Simulation summary

InGaZnO$_4$ in the amorphous state, O atom (neighbours Ga at 1.85 Å (which has 4 O), Zn at 1.89 Å (3 O), Zn at 1.97 Å (4 O); 2.65 Å from the defect) at interstitial H (charge 0; as H on metal; nearest metals Zn at 1.7 Å, Zn at 1.7 Å, Ga at 3.1 Å, Ga at 3.2 Å and Zn at 3.4 Å) / DFT (r2SCAN) (remark: a learned potential made the glass; the structure isn't a minimum in HSE06; this form is never the stable one in HSE06) / isotropic ¹⁷O hyperfine coupling -9.7 MHz / principal ¹⁷O hyperfine value (smallest in size) 5.1 MHz / principal ¹⁷O hyperfine value (middle in size) 5.1 MHz / principal ¹⁷O hyperfine value (largest in size) -39.3 MHz